Compound, Case, Method, Remark, "Segregation energy relative to the equivalent site in bulk NiAl (negative if bound), most stable site [eV]"
"tantalum incorporated on aluminum sites at the Σ9 symmetric tilt GB (plane (221), rotation axis [1-10]) in CsCl-type NiAl", GB solute coverage = 1.35 atoms nm⁻², GGA-PBEsol, not checked against measurements; a lower structure may exist, -0.70